Computed values

Compound & System & Method & Remark & Result \\
\hline
elementary step CH$_2$ICHO* + * → CH$_2$ICH* + O* on Ru(0001) & - & RPBE//rev-vdW-DF2 & further bonds break past the saddle & energy barrier for the surface reaction from the adsorbed initial state 1.20 eV; energy of the activated complex relative to the reactant in the gas phase 0.60 eV \\
the reaction AlCpCl2* → AlCpCl* + Cl* on Al-terminated RuAl(100) & - & RPBE//rev-vdW-DF2 & - & energy barrier for the surface reaction from the adsorbed initial state 0.37 eV; energy of the activated complex relative to the reactant in the gas phase -0.87 eV \\
the reaction CH2NH* → CH2N* + H* on Si-terminated NbSi2(10-12) & - & optB88-vdW//rev-vdW-DF2 & the same calculation in rev-vdW-DF2 missed its lab check; the surface itself rearranges & energy barrier for the surface reaction from the adsorbed initial state 0.85 eV; energy of the activated complex relative to the reactant in the gas phase -1.02 eV \\
the reaction CH3CH(CH3)CH3* → CH3C(CH3)CH3* + H* on Hf/N-terminated HfN(100) & - & optB88-vdW//rev-vdW-DF2 & the same calculation in rev-vdW-DF2 missed its lab check; the program warned about an electronic state & energy barrier for the surface reaction from the adsorbed initial state 1.45 eV; energy of the activated complex relative to the reactant in the gas phase 0.92 eV \\
Ir(C$_2$H$_5$)F$_5$* fragmentation step giving IrF$_5$* + C$_2$H$_5$* on an IrAl(110) slab with an Al/Ir mixed termination & - & RPBE//rev-vdW-DF2 & only an estimate, as no saddle converged & energy barrier for the surface reaction from the adsorbed initial state 1.23 eV \\
AlF* dissociation to Al* and F* on the Ir(111) surface & - & r²SCAN+rVV10//rev-vdW-DF2 & the same calculation in rev-vdW-DF2 missed its lab check & energy barrier for the surface reaction from the adsorbed initial state 2.68 eV; energy of the activated complex relative to the reactant in the gas phase -1.34 eV \\
the reaction Al(Me-amd)Cl2* → AlCl2* + Me-amd* on Al/Co-terminated CoAl(110) & Me-amd: N,N'-dimethylacetamidinate & rev-vdW-DF2 & this method missed its lab check & energy barrier for the surface reaction from the adsorbed initial state 0.17 eV; energy of the activated complex relative to the reactant in the gas phase -1.85 eV \\
decomposition of adsorbed Zn(acac) to adsorbed Zn and adsorbed acac on the (111) surface of rhodium & acac: acetylacetonate & RPBE//rev-vdW-DF2 & - & energy barrier for the surface reaction from the adsorbed initial state 0.60 eV \\
CH$_3$CH$_2$C(O)CCCHCHC* dissociation into CH$_3$CH$_2$C(C)O* and CCHCHC* on Mo(321) & - & r²SCAN+rVV10//rev-vdW-DF2 & the same calculation in rev-vdW-DF2 missed its lab check & energy barrier for the surface reaction from the adsorbed initial state 0.99 eV \\
decomposition of SiCl$_2$SiCl$_3$* to SiCl$_3$* + SiCl$_2$* on the Si-terminated (10-11) facet of hexagonal-phase MoSi$_2$ & - & optB88-vdW//rev-vdW-DF2 & the same calculation in rev-vdW-DF2 missed its lab check & energy barrier for the surface reaction from the adsorbed initial state 0.37 eV \\
surface reaction Ti(C$_2$H$_5$)I$_3$* → Ti(C$_2$H$_4$)I$_3$* + H* on the Al-terminated γ-TiAl(110) surface & - & r²SCAN+rVV10//rev-vdW-DF2 & the same calculation in rev-vdW-DF2 missed its lab check; the energy of spin polarization is rev-vdW-DF2's; the slab's lower magnetic state isn't used; further bonds break past the saddle & energy barrier for the surface reaction from the adsorbed initial state 0.95 eV \\
the reaction C2H2* → CHC* + H* on Si-terminated C49-TiSi2(021) (axes a < c < b) & - & optB88-vdW//rev-vdW-DF2 & the same calculation in rev-vdW-DF2 missed its lab check & energy barrier for the surface reaction from the adsorbed initial state 0.56 eV; energy of the activated complex relative to the reactant in the gas phase -1.78 eV \\